Calculated properties

With GGA-PBEsol, we obtain for palladium monogermanide (PdGe) (P4/nmm, no. 129) a formation energy of -0.5 eV/atom.
With r²SCAN+SOC, we obtain for ε-Fe2N-type vanadium hemicarbide a formation energy of -0.6 eV/atom. In experiments on V2C (phase not stated), the formation enthalpy is -146 kJ/mol (298 K).
Calculations on MgAu$_2$SiSSe$_3$ (Cm, no. 8) with MACE-MPA-0 (machine-learned potential) yield a formation energy of -0.4 eV/atom.
Calculations on Ba$_2$Zn$_2$O$_2$SeTe (P3m1, no. 156) with r²SCAN+D4 (remark: doubtful: it includes the strain energy of another functional's geometry) yield a formation energy of -1.9 eV/atom.